First-principles data

Within ωB97M-V/SMD//B3LYP-D4, the cleavage of the Si–O bond by aqueous OH⁻ in the SiF$_3$-OSi(OH)F$_2$ cluster model of SiO$_2$ (explicit solvation by 3 further H2O, 1 mol dm⁻³ etchant, associative mechanism as an alternative to the lowest route found) (remark: this method missed its lab check; rough, as a constrained structure stands in for a saddle) is found to have a Gibbs energy barrier at 25 °C (largest rise from the reactants or any minimum reached first) of 64.8 kJ/mol.
the gas-phase reaction between In(CH$_3$)$_3$ and atomic Cl yielding In(CH$_2$)(CH$_3$)$_2$ and HCl by abstraction was studied in PBE0-D3(BJ)//ωB97X-D3(BJ) (remark: the same calculation in ωB97M-V missed its lab check on activation energies; the saddle lies below the separated products), where its activation enthalpy at 298 K (from separated reactants, doublet path) equals -43.4 kJ/mol.
Within r²SCAN+rVV10, an isolated slab with 5 metal-atom layers built from bulk P21/c Hf$_{0.5}$Zr$_{0.5}$O$_2$ in the ($\bar{1}$01) orientation (plane-by-plane Hf/Zr ordering, uncovered surfaces) (remark: not checked against measurements) is found to have a mean cation Bader charge in cation layer 1 (counted from the face with the higher vacuum level) of 2.59 e, a mean cation Bader charge in cation layer 2 (counted from the face with the higher vacuum level) of 2.66 e, a mean cation Bader charge in cation layer 3 (counted from the face with the higher vacuum level) of 2.66 e, a mean cation Bader charge in cation layer 4 (counted from the face with the higher vacuum level) of 2.66 e and a mean cation Bader charge in cation layer 5 (counted from the face with the higher vacuum level) of 2.59 e.
Rhenium incorporated on the silicon sublattice (Re$_\text{Si}$) in zinc-blende SiGe (ordered alloy, total magnetic moment 1 μB for q = 0 and 0 μB for q = -1) was studied in HSE06, where its transition level above valence band (0/-1) equals 0.45 eV and its transition level below conduction band (0/-1) equals 0.65 eV.
Within HSE06 on r²SCAN geometries, an In atom (bonded to 5 O; 3.77 Å from the defect) at interstitial H (charge +1; as a hydroxyl; nearest metals Zn at 2.4 Å, In at 2.7 Å, In at 2.7 Å, Zn at 2.8 Å and In at 2.9 Å) in amorphous In-Zn oxide (In:Zn = 2:1) (remark: such values missed their lab check, which had only other elements; a learned potential made the glass; includes a lasting rearrangement of the glass) is found to have a quadrupole coupling C_Q of ¹¹⁵In of 245 MHz.
The reaction Ru(tmm)(CO)3 → Ru(CO)3* + tmm* (Ru(tmm)(CO)3 = tricarbonyl(trimethylenemethane)ruthenium) on bare C54-phase TiSi$_2$(001) (lateral cell area: 1.57 nm²) was studied in optB88-vdW//r²SCAN+rVV10 (remark: not checked against measurements; the slab has a lower form), where its reaction energy (from the separated reactants to the adsorbed products) equals -3.89 eV.
Within LDA, Ce-substituted Pca2₁ HfO$_2$, 6.25% of cation sites ((111) film, -2% epitaxial strain, one Hf$_{30}$Ce$_2$O$_{64}$ SQS supercell) (remark: not checked against measurements) is found to have a lattice constant a of 5.150 Å, a lattice constant b of 4.975 Å and a lattice constant c of 5.003 Å.
An O atom (bonded to 2 In and 1 Zn at 1.91 to 2.06 Å) in non-crystalline In–Ga–Zn oxide with [In]:[Ga]:[Zn] = 3:1:2 (defect-free quenched configuration #6) was studied in r²SCAN (remark: such values missed their lab check; a learned potential made the glass), where its quadrupole coupling C_Q of ¹⁷O equals 5.19 MHz and its field-gradient asymmetry η equals 0.36.